First-principles data

Task: estimate the DFT (PBEsol) result for HgMg$_3$Se$_3$Te (space group P3m1, no. 156).
Answer: formation energy from the elements -0.90 eV/atom

Q: What does DFT-LDA give for Ta$_4$NbN$_5$ (space group P-6m2, no. 187)?
A: The formation energy from the elements is -1.55 eV/atom.

Task: estimate the vdW-DF2 result for Nb2W2C3 (space group Imm2) (remark: doubtful: it includes the strain energy of another functional's geometry).
Answer: formation energy from the elements -0.16 eV/atom

Task: estimate the DFT-LDA result for Zn3BiI3 (space group Pm).
Answer: formation energy from the elements -0.47 eV/atom